1. Bi$_4$GeSnTe$_8$ (C2/m), two-dimensional structure, 2 layers: rev-vdW-DF2 average nearest-neighbour interatomic distance 3.062 Å, out-of-plane distance between the outermost atoms 25.14 Å, mean spacing of neighbouring layers 13.94 Å
2. TiTaRu4Al2 (R-3m): r²SCAN N(E) within ~0.2 eV of E$_F$ 0.535 states/eV per atom
3. S$_2$Se$_2$SnZr (P3m1): PBE+D3(BJ) a 3.706 Å, cell parameter along the c axis 11.88 Å
4. (111)-oriented face-centered cubic Co surface, 8.1 Å film: PW91 N(E) within ~0.2 eV of E$_F$ 0.802 states/eV per atom, DOS spin polarization near E$_F$ -62.42 %, maximum site-projected spin moment 1.767 μ_B
5. As$_2$MoNb (P$\bar{3}$m1), Ge$_{As}$ defect (site 2 of 2), 1 in 16: LAK (remark: doubtful: it includes the strain energy of another functional's geometry) substitutional energy 0.5 eV
6. AuSi$_3$Sr (I4mm), neutral V$_{Si}$ defect (5-fold site), 25-atom cell, from the pure elements: RPBE (remark: doubtful: it includes the strain energy of another functional's geometry) E$_f$ 1.3 eV
7. O$_6$RuScSr$_2$ (R$\bar{3}$): HSE03 computed E$_{gap}$ 1.7 eV
8. WC-type NbN (P-6m2), (11-20) surface, 7.3 Å film: PBE+SOC WF 3.7 eV; vs measured: NbN (phase not stated): work function = 3.92 eV
9. CHf$_2$N$_3$Zr$_2$ (R$\bar{3}$m), Ta$_{Zr}$ defect, 1 in 8: PBEsol substitutional energy 1.7 eV
10. Co$_4$GeSi$_5$Zr$_6$ (Cm), neutral O$_{i}$ defect, 48-atom cell, from the pure elements: PBE (remark: doubtful: it includes the strain energy of another functional's geometry) E$_f$ -3.8 eV
11. CHf, (001) surface slab, about 12 Å thick, with Ti for the outermost Hf: PBEsol WF 4.9 eV
12. GeO$_8$SiTh$_2$ (I$\bar{4}$m2): LDA hole effective mass (harmonic mean over directions) 1.321 mₑ
13. ordered InSb$_{0.5}$P$_{0.5}$ (P$\bar{4}$m2): LDA density 5.468 g/cm3, average nearest-neighbour interatomic distance 2.620 Å, mean P–neighbor distance (4 nearest neighbors) 2.575 Å, mean Sb–neighbor distance (4 nearest neighbors) 2.754 Å
14. (110)-oriented B3 AlSb surface, 10.9 Å film: revPBE+D3 electron affinity 4.2 eV; vs measured: electron affinity = 3.6 eV (single crystal, (110) face, 300 K)
15. CLi (Immm), N$_{C}$ defect, 1 in 16: PBE (remark: doubtful: the moment doesn't fit the electron count, so bands are partly filled on this k-mesh) computed widest band gap in the vicinity of the Fermi level 2.906 eV, computed highest occupied to lowest unoccupied eigenvalue gap 0.000 eV
16. ordered In$_{0.5}$Ga$_{0.5}$Se (P$\bar{3}$m1): PBEsol+D3(BJ) computed minimum direct band gap 0.335 eV
17. (010)-oriented Co$_2$FePt surface (C2/m), 6.4 Å film: EAM (force field) surface energy γ 2.6 J/m²
18. O$_4$RbRe (C2/c), Tc$_{Re}$ defect, 1 in 4: rev-vdW-DF2 substitutional energy 1.5 eV
19. CuO (P4$_2$/mmc): PBE N(E) within ~0.2 eV of E$_F$ 0.540 states/eV per atom, average v$_F$ 3.051 10⁵ m/s
20. (010)-oriented NbO$_4$W surface (Cmmm), 10.6 Å film: PBE WF 4.7 eV
21. (110)-oriented CuAu-type NiPt surface, 15.4 Å film: PBEsol magnetic moment per atom 0.6 μ_B/atom
22. (010)-oriented O$_5$Ta$_2$ surface (Cmmm), 13.1 Å film: PBE electron affinity 4.6 eV; vs measured: O5Ta2 (phase not stated): electron affinity = 3.3 eV
23. BCo$_2$ (I4/mcm), Cl$_{B}$ defect, 1 in 8: PBEsol (remark: doubtful) total magnetization of the cell 14.28 μ_B
24. Ga2AlAs3 (P1), Zn substituting for Ga (site 4 of 4), 1 in 8: LDA computed widest band gap in the vicinity of the Fermi level 0.279 eV, computed highest occupied to lowest unoccupied eigenvalue gap 0.000 eV
25. Nb2Mo2Ge3Si5 (Amm2), neutral Ge vacancy (site 3 of 3), 36-atom cell: LAK N(E) within ~0.4 eV of E$_F$ 0.347 states/eV per atom
26. monoclinic N$_3$Na: PBEsol atomic volume 15 Å³ per atom
27. Ta (Im$\bar{3}$m): PBE N(E) within ~0.2 eV of E$_F$ 1.352 states/eV per atom, average v$_F$ 5.856 10⁵ m/s
28. AuBiCuSn (P3m1), Sb$_{Sn}$ defect, 1 in 9: PBE substitutional energy 0.1 eV
29. InGaP2 (P3m1), (11-20) surface, 6.1 Å film: revPBE electron affinity 4.3 eV
30. delafossite CoO$_2$Pt, Ga$_{Co}$ defect, 1 in 7: PBE substitutional energy -1.3 eV
31. (001)-oriented BrKO$_4$ surface (I4$_1$/a), 13.0 Å film: PBEsol surface energy γ 0.1 J/m²
32. CdMgO$_6$Ti$_2$ (R3): MACE-MPA-0 (machine-learned potential) K$_0$ 142 GPa